At the r2SCAN+rVV10 level, orthorhombic CsS(010) grown on monoclinic Ba₂Bi₂O₅(10-1) shows a separation work of 0.38 J m-2, a smallest cross-interface atomic separation of 2.81 Å and an interface dipole potential step ΔV of 0.68 eV. According to r2SCAN+rVV10, RuAl(110) on Y₂O₃(110) (remark: this method failed a lab check: a work of adhesion's change between two substrates) has an ideal work of separation (W_sep) of 1.36 J m-2, a Wad (capped at 2γ_metal) of 1.36 J m-2 and a wetting angle θ of 120 °. According to r2SCAN+rVV10, P-3m1 Ta2C(0001) on I-42d AgGaSe2(103) (remark: this method failed a lab check: work of separation) has a separation work of 2.73 J m-2. At the r2SCAN+rVV10 level, orthorhombic BaI₂(101) grown on cubic CdS(110) shows a separation work of 0.42 J m-2, a smallest cross-interface atomic separation of 2.93 Å and an interface dipole potential step ΔV of -0.70 eV.